First-principles data

rhombohedral titanium monoaluminide (TiAl) (space group R-3m) was studied in SevenNet-l3i5 (machine-learned potential), where its energy relative to the P-6m2 structure equals 1.05 meV/atom.
Within r²SCAN, w-BN (space group P63mc) (remark: doubtful: it includes the strain energy of another functional's geometry) is found to have an energy relative to the P-6m2 structure of 91.86 meV/atom.
rhombohedral CuTi (space group R-3m) was studied in PBE (remark: doubtful: it includes the strain energy of another functional's geometry), where its energy relative to the P-6m2 structure equals 2.89 meV/atom.
Within PET-MAD-S 1.6 (machine-learned potential), cubic hafnium monosulfide (HfS) (space group Fm-3m) is found to have an energy relative to the P-6m2 structure of 381.6 meV/atom.
rhombohedral CoTi (space group R-3m) was studied in LAK (remark: doubtful: it includes the strain energy of another functional's geometry), where its energy relative to the P-6m2 structure equals -96.89 meV/atom.
Within rSCAN, cubic CoRh (space group Pm-3m) (remark: doubtful: it includes the strain energy of another functional's geometry) is found to have an energy relative to the P-6m2 structure of -9.03 meV/atom.